DFT results

Ca2HfZrO6 in P21/c, #14 | r2SCAN meta-GGA | density 5.79 g cm⁻³ | ΔE vs. competing phases 0 meV per atom | atomization energy per atom 6.95 eV/atom
Y3ThCu8 in Pmm2 | r2SCAN meta-GGA | density 7.76 g cm⁻³ | ΔE vs. competing phases 3 meV per atom | atomization energy per atom 4.35 eV/atom | DOS at EF 0.65 per eV per atom
Ba3Nb32VO56 in Pm | r2SCAN meta-GGA | mean atomic volume 12.5 A^3/atom
ScWC2 in P63/mmc | r2SCAN meta-GGA | density 9.47 g cm⁻³ | ΔE vs. competing phases 6 meV per atom | atomization energy per atom 7.29 eV/atom | DOS at EF 0.39 per eV per atom
K15Ga7Al8O28(NH2)F3 in P1, #1 | HSE06 hybrid DFT | calculated direct gap Eg^dir 4.80 eV | calculated band gap with SOC 4.80 eV | density 3.13 g cm⁻³ | ΔE vs. competing phases 25 meV per atom
Mg12Cu2Zn7(0001) slab in P-3, #147 | the study of adsorption in HSE06 (starting from r²SCAN's structures) | E_ads(Cl) from HSE06 -1.64 eV | ΔE_ads(OH) at the HSE06 level -1.46 eV | atomic chlorine adsorption energy minus OH adsorption energy with the HSE06 hybrid functional -0.18 eV
Au2Ti4N3 in P-3m1 | DFT (PBEsol) | mean atomic volume 11.8 A^3/atom
LuHf2ZrN5(131) slab in Cmc21, #36 | r2SCAN meta-GGA | specific surface energy 1.81 J m-2
CoNi(0001) slab in R-3m, #166 | r2SCAN meta-GGA | specific surface energy 2.00 J m-2
Cs4ZnSe3 in P-1, #2 | G0W0 with spin-orbit coupling | calculated bandgap 3.57 eV
Ho2AlGe2(121) slab in Immm, #71 | r2SCAN meta-GGA | work function φ 3.58 eV
Ti2Co2GeTe in I-42d, #122 | r2SCAN meta-GGA | net magnetization 0.00 Bohr magnetons per atom